Simulation summary

hydroxylated monoclinic HfO2(-111) surface (2.3 terminal OH/nm², 2.3 bridging OH/nm²), Cl atom (bonded to Hf, and to Hf of the surface; accepting an H bond from O; one of 2 alike) of intact adsorbed HfCl4, coverage 0.76 per nm²; HSE06 ΔSCF on r2SCAN+rVV10 geometries (remark: its lab check passed, but had no case like this; partly dissociated, with a bond stretched by over 18%; at best metastable, as a reacted form is lower; a bond of the surface opens); Cl 2p3/2 core-electron binding energy (CEBE) from the adsorbate-free substrate's vacuum level on a scale anchored to one measured line: 203.76 eV
clean α-Al2O3(0001) slab, Cl atom (bonded to Al of the surface) of reacted SiHCl3 (split into Cl2HSi (on Al and O) and Cl (on Al)), coverage 0.73 per nm²; r2SCAN ΔSCF on r2SCAN+rVV10 geometries (remark: its lab check passed, but had no case like this; other products may be lower); Cl 2p3/2 core-electron binding energy (CEBE) from the adsorbate-free substrate's vacuum level on a scale anchored to one measured line: 203.53 eV